In the lab, unstrained WO3 (P21/c) shows an electron mass of 0.9 m_e (298 K, approximate value). According to HSE, WO₃ (space group P-42₁m) (-2.4% uniaxial strain along [001]) (remark: doubtful) has a CBM effective mass of 0.42 m_e. According to TASK, Ca₂HfGeO₆ (space group I4/m) has a CBM effective mass of 0.56 m_e. At the GGA-PBEsol level, CuS₂O₇ (space group P-1) (remark: doubtful) shows a CBM effective mass of 2.41 m_e. As measured, InP (F-43m) has an electron mass of 0.077 m_e (at Γ). At the TASK level, cubic InP (space group F-43m) shows a CBM effective mass of 0.11 m_e. According to HLE16, LiBaOH (space group P4/nmm) has a CBM effective mass of 0.66 m_e. At the LDA level, BeCdSe₂ (space group I-42d) shows a CBM effective mass of 0.16 m_e. According to HSE, Al₄N₃P (space group Cm) has a CBM effective mass of 0.28 m_e. According to GGA-PBEsol, tetragonal zircon BiVO₄ (+2.4% biaxial strain in the (001) plane) has a CBM effective mass of 1.32 m_e. According to GGA-PBEsol, K₄Ta₃NbO₁₂ (space group Im-3m) has a CBM effective mass of 0.39 m_e. At the LDA level, KSrSb (space group P4/nmm) shows a CBM effective mass of 0.23 m_e. According to vdW-DF2, Ca₂AlNbO₆ (space group Fm-3m) has a CBM effective mass of 0.97 m_e. According to LMBJ, BaHfP₂O₈ (space group P-3m1) has a CBM effective mass of 0.91 m_e. At the r²SCAN+rVV10 level, C₆Cl₄S₆Ru₂ (space group C2/m) (at 2 GPa) (remark: doubtful) shows a CBM effective mass of 0.91 m_e. At the rev-vdW-DF2 level, LuInCl₆ (space group C2/m) shows a CBM effective mass of 0.81 m_e. At the rVV10 level, C₇Br₉N (space group Fdd2) (remark: doubtful) shows a CBM effective mass of 3.59 m_e. At the GGA-PBEsol level, RbKCu₂C₄ (space group P-4m2) (at 4 GPa) shows a CBM effective mass of 0.29 m_e.